ordered Sn₁.₅Si₁.₅C₄ in No. 160, 3 GPa by DFT-PBEsol -> average volume per atom 11.9 Å3/atom